Calculated properties

Calculations on a two-dimensional (2D) nanosheet of Cl2HfN2Zr with LDA yield a calculated largest gap near EF of 2.065 eV and a calculated occupied-unoccupied gap of 2.065 eV.

Calculations on a sheet of Bi2Te3 (space group R-3m) (1 layer) with PBEsol+D3(BJ) yield a conduction band minimum below the vacuum level of 4.19 eV. In experiments on Bi2Te3 (R-3m), the electron affinity is 5.2 eV.

Calculations on the (0001) surface of TaGe2 (space group P6222) (6.8 Å film) with PBE yield an average nearest-neighbor distance of 2.663 angstrom, a film thickness measured between the outermost atomic centers of 4.887 angstrom and a minimum distance between any two atoms of 2.583 angstrom.

With PBEsol, we obtain for a neutral sodium vacancy (14-fold site) in BNaPt3 (space group P6/mmm, #191) (30-atom host supercell) a N(E) within ~0.4 eV of EF of 0.297 states/eV per atom.

With PBE+D3(BJ), we obtain for a two-dimensional (2D) nanosheet of Se4SnTa (space group P2/m, #10) (4 monolayers) a calculated bandgap of 0.00 eV.

Calculations on a two-dimensional (2D) nanosheet of MoSTe3W (space group C2/m, #12) (2 monolayers) with HSE06 yield an IP of 5.44 eV.

With PBEsol, we obtain for a neutral Al vacancy (site 2 of 2) in Ga3AlAs4 (space group Pm) (32-atom cell) an average outward movement of the atoms coordinating the defect site of -0.235 angstrom and a maximum atomic displacement in the host lattice of 0.280 angstrom.

Calculations on F3Lu2N3Y2 (space group Pm, #6) with PET-MAD-S 1.6 (machine-learned potential) yield a volume per atom of 14.4 A^3/atom.

Calculations on Cd3SSeTe2Zn (space group Cm, #8) with PET-MAD-S 1.6 (machine-learned potential) yield an aggregate shear-wave velocity VS of 1.760 km/s and a Debye temperature from elastic constants of 190.8 K.

Calculations on the (100) Au3CuSn4 surface (space group C2/m, #12) (16.2 Å slab) with PBEsol yield a N(E) within ~0.2 eV of EF of 0.443 states/eV per atom.

With r2SCAN, we obtain for the (111) Mo surface (space group Im-3m, #229) (4.5 Å slab) a surface formation energy of 3.18 J m-2. In the lab, Mo (Im-3m) shows a mean surface energy of 1.96 J/m² (solid at melting point).

Calculations on PtS2 (space group P-3m1, #164) with r2SCAN (remark: doubtful: the gap is so narrow that the bands may be crossed or inverted) yield a calculated direct band gap of 0.809 eV.

With PBEsol, we obtain for ordered In0.5Ga0.5Sb (space group Cm, #8) (remark: doubtful) a mean Fermi velocity ⟨vF⟩ of 8.696 10⁵ m/s.

With PBE, we obtain for a neutral sulfur vacancy in chalcopyrite AlCuS2 (space group I-42d, #122) (32 atoms per supercell, pure elements as reference) (remark: doubtful: it includes the strain energy of another functional's geometry) a ΔEf of 3.30 eV.

With PBE, we obtain for fluorine on the oxygen site (next to 1 In) in Ba3In2O6 (space group I4/mmm, #139) (doped with 8.33% fluorine) (remark: doubtful) a net magnetic moment of the simulation cell (spin only) of 0.105 μB and a maximum spin magnetic moment on a single atom of 0.046 μB.

Calculations on Hf2TiMoSi8 (space group P2) with AM05 yield an E_form of -0.64 eV per atom.

With PBE+D3(BJ), we obtain for a two-dimensional (2D) nanosheet of AsFe2I (space group P4mm, #99) (2 monolayers) an average nearest-neighbor distance of 2.496 angstrom.

With PBEsol, we obtain for anatase O2Ti a calculated bandgap of 2.13 eV. Experiment gives it a band gap of 3.2 eV (anatase, bulk).

With PBEsol, we obtain for the (110) alpha-Ca surface (5.9 Å slab) (remark: doubtful: it includes the strain energy of another functional's geometry) a surface formation energy of 0.58 J m-2.

Calculations on a neutral Mo vacancy in WMoS2Se2 (space group P-6m2) (24-atom cell, from the pure elements) with PET-OMat-S+D3(BJ) (machine-learned potential) yield a ΔEf of 6.46 eV.

Calculations on tungsten on the rhenium site in cubic O3Re (space group Pm-3m, #221) (site fraction 1/8) with r2SCAN+rVV10 (remark: doubtful: it includes the strain energy of another functional's geometry) yield a ΔE_sub of -2.62 eV.

With r2SCAN, we obtain for the (100) CoGePd surface (space group P4/nmm, #129) (3.6 Å slab) an electron work function of 4.72 eV.

With rev-vdW-DF2, we obtain for a neutral molybdenum vacancy (site 2 of 4) in MoSTe (space group P3m1, #156) (36-atom host supercell) a N(E) within ~0.4 eV of EF of 0.288 states/eV per atom.

With r2SCANh, we obtain for iodine on the sulfur site in Be3CdSSe3 (space group R3m, #160) (site fraction 1/4) (remark: doubtful) a net magnetic moment of the simulation cell (spin only) of 0.000 μB and a maximum spin magnetic moment on a single atom of 0.000 μB.

With PBE, we obtain for a neutral lithium-on-niobium antisite defect in ferroelectric LiNbO3 (40 atoms per supercell, pure elements as reference) a ΔEf of 11.87 eV.

Calculations on a two-dimensional (2D) nanosheet of GaTe with PBEsol yield an IP of 5.36 eV.

Calculations on magnesium on the silicon site (site 2 of 7) in GeSi11 (space group Pmm2, #25) (site fraction 1/22) with r2SCAN yield a lattice constant a of 3.815 angstrom, a b of 11.83 angstrom, a lattice parameter c of 5.514 angstrom, a ⟨d⟩ from the doped site to its 4 NNs of 2.766 angstrom and a ΔV_atom/V_atom of 2.138 %.

Calculations on C3Hf4N (space group R-3m, #166) with PBE yield a N(E) within ~0.2 eV of EF of 0.151 states/eV per atom.

Calculations on the (10-10) ordered Mg0.5Zn0.5O surface (space group R-3m, #166) (5.3 Å slab) with HSE06@PBE yield a calculated bandgap of 2.67 eV. As measured, Mg0.5Zn0.5O (alloy) has a band gap of 4.5 eV (film, metastable solid solution).

With LDA, we obtain for titanium on the bismuth site in BiLi2NbO6 (space group R3, #146) (site fraction 1/4) a maximum spin magnetic moment on a single atom of 0.079 μB.

With PET-OMat-S (machine-learned potential), we obtain for a neutral germanium vacancy (site 2 of 2) in CGeSi2 (space group R3m, #160) (32 atoms per supercell, pure elements as reference) a ΔEf of -0.42 eV.

Calculations on the (0001) A-La2O3 surface (6.2 Å slab) with PBE yield a surface formation energy of 0.64 J m-2.